Calculated properties

| formula | space group | system | theory | remark | surface formation energy with respect to the bulk and H2 molecules [J/m²] |
|---|---|---|---|---|---|
| zinc-blende Si0.5Ge0.5 | - | (110) facet, H-terminated 4.0 Å slab | LDA | doubtful: it includes the strain energy of another functional's geometry | 0.052 |
| 4H-SiC | P6_3mc, #186 | (10-10) facet, H-terminated 8.0 Å slab | PET-OMat-S+D3(BJ) (machine-learned potential) | - | 0.155 |